With rev-vdW-DF2, we obtain for WO(CH₃)Cl₃ on W(110) (remark: some starts fell apart, so it may be short-lived) a shortest adsorbate-surface W-W bond length of 2.63 angstrom, a minimum adsorbate–surface C–W distance of 2.47 angstrom, a minimum adsorbate–surface H–W distance of 2.01 angstrom, a minimum adsorbate–surface Cl–W distance of 2.44 angstrom, a minimum adsorbate–surface O–W distance of 2.07 angstrom and an intramolecular W–C bond length of the adsorbed species of 2.19 angstrom.